| compound | space group | functional | result |
|---|---|---|---|
| Na3InS3 | C2/c | r2SCAN+rVV10 shifted to the HSE06 gap | refractive index at 589 nm (at 45° from c) 2.01; refractive index at 589 nm (along b) 2.08; refractive index at 589 nm (at 17° from a) 2.10 |
| AgPbPuO5 | C2/c | r2SCAN shifted to the HSE06 gap | refractive index at 589 nm (at 23° from a) 2.57; refractive index at 589 nm (at 47° from c) 3.22; refractive index at 589 nm (along b) 3.25 |
| orthorhombic BaB₂Se₆ | Cmce, orthorhombic | r2SCAN shifted to the HSE06 gap | refractive index at 589 nm (along a) 2.60; refractive index at 589 nm (along b) 2.50; refractive index at 589 nm (along c) 2.56 |
| monoclinic C₇H₁₃NO₄ | Pc, monoclinic | r2SCAN+rVV10 shifted to the HSE06 gap | refractive index at 589 nm (at 44° from a) 1.57; refractive index at 589 nm (along b) 1.59; refractive index at 589 nm (at 16° from c) 1.66 |